Calculated properties

Calculations on WC [P-6m2] (WC-type structure, under a constant hydrostatic pressure of 8 GPa, in tension along [0001], other stresses relaxed, stress and strain counted from the hydrostatic state) with r2SCAN (remark: past the first instability in r2SCAN) yield a [2-1-10] lateral strain at a longitudinal tensile strain of 15% of -2.3 %, a [2-1-10] lateral strain at a longitudinal tensile strain of 17.5% of -2.6 %, a [2-1-10] lateral strain at a longitudinal tensile strain of 20% of -2.9 %, a [2-1-10] lateral strain at a longitudinal tensile strain of 22.5% of -3.4 %, a [2-1-10] lateral strain at a longitudinal tensile strain of 25% of -3.8 % and a [2-1-10] lateral strain at a longitudinal tensile strain of 27.5% of -4.2 %.

With r2SCAN, we obtain for platinum dialuminide [#225] (fluorite lattice, pulled along [211], free to deform laterally and in shear) (remark: past the first instability in r2SCAN) a [01-1] lateral strain at a longitudinal tensile strain of 7.5% of -5.3 %, a [01-1] lateral strain at a longitudinal tensile strain of 8.1% of -6.2 %, a [01-1] lateral strain at a longitudinal tensile strain of 8.8% of -7.7 % and a [01-1] lateral strain at a longitudinal tensile strain of 10% of -14.2 %.

Calculations on an ordered alloy with S on 1 of 16 Ru sites in Ru [P63/mmc] (neutral Ru15S cell of symmetry Pm, in tension along [0001], other stresses relaxed) with r2SCAN (remark: the cell distorts with no load, and only one orientation of that was followed) yield a [2-1-10] lateral strain at a longitudinal tensile strain of 10% of -1.9 % and a [2-1-10] lateral strain at a longitudinal tensile strain of 12.5% of -3.3 %.

With r2SCAN, we obtain for tin [#141] (β-tin-type (A5) structure, tensile loading along [001] with all remaining stresses relaxed to zero) (remark: past the first instability in r2SCAN) a lateral strain ε_lat normal to the plane containing the load axis and [100] at 20% longitudinal tensile strain of -4.5 %.

With r2SCAN, we obtain for a periodically ordered alloy containing 1 Te_Mo per 16 Mo lattice sites in molybdenum [#229] (uncharged Mo15Te ordered cell, symmetry Pm-3m, pulled along [100] under uniaxial stress) a [010] lateral strain at a longitudinal tensile strain of 1% of -0.3 %, a [010] lateral strain at a longitudinal tensile strain of 2.5% of -0.7 %, a [010] lateral strain at a longitudinal tensile strain of 5% of -1.4 %, a [010] lateral strain at a longitudinal tensile strain of 7.5% of -2.1 %, a [010] lateral strain at a longitudinal tensile strain of 10% of -2.9 % and a [010] lateral strain at a longitudinal tensile strain of 12.5% of -3.7 %.

With r2SCAN, we obtain for a periodically ordered alloy containing 1 Ir_Cu per 16 Cu lattice sites in copper [#225] (neutral Cu15Ir cell with Im-3m symmetry, [110] tension, lateral contraction and shears free to relax) a lateral strain ε_lat normal to the plane containing the load axis and [001] at 8.8% longitudinal tensile strain of 2.4 % and a lateral strain ε_lat normal to the plane containing the load axis and [001] at 10% longitudinal tensile strain of 3.1 %.

With r2SCAN, we obtain for cadmium sulfide [#216] (under [100] uniaxial tensile stress) a [010] lateral strain at a longitudinal tensile strain of 1% of -0.4 %, a [010] lateral strain at a longitudinal tensile strain of 2.5% of -1.1 %, a [010] lateral strain at a longitudinal tensile strain of 5% of -2.1 %, a [010] lateral strain at a longitudinal tensile strain of 7.5% of -3.1 %, a [010] lateral strain at a longitudinal tensile strain of 10% of -4.1 % and a [010] lateral strain at a longitudinal tensile strain of 12.5% of -5.0 %.

Calculations on equiatomic iron-cobalt [#221] (under [111] uniaxial tensile stress) with PBEsol yield a [1-10] lateral strain at a longitudinal tensile strain of 1% of -0.2 %, a [1-10] lateral strain at a longitudinal tensile strain of 2.5% of -0.6 %, a [1-10] lateral strain at a longitudinal tensile strain of 5% of -1.1 %, a [1-10] lateral strain at a longitudinal tensile strain of 7.5% of -1.6 %, a [1-10] lateral strain at a longitudinal tensile strain of 10% of -2.2 % and a [1-10] lateral strain at a longitudinal tensile strain of 12.5% of -2.7 %.